Computed values

an antiparallel bilayer of H-WTe2 on SnS2 in AbC CbC stacking, sites lettered from the bottom, anions in capitals, strained to a common lattice by HSE06-D3(BJ) on r2SCAN+rVV10 geometries (remark: not checked against measurements; rough, as the gap is nearly or fully closed) → change in electrostatic potential from the bottom vacuum to the top vacuum 0.3 mV
bilayer of GaSe-type Ga2SeTe (Te-Ga-Ga-Se from the bottom) on SnSe2 in AbC BccB stacking, stacking listed bottom to top, anions in uppercase, layers strained to a common in-plane lattice constant by rev-vdW-DF2 (remark: not checked against measurements; rough, as the gap is nearly or fully closed) → change in electrostatic potential from the bottom vacuum to the top vacuum 141.2 mV, interlayer shear mode of rigid layers 14.3 cm-1, rigid-layer compressional mode frequency 25.5 cm-1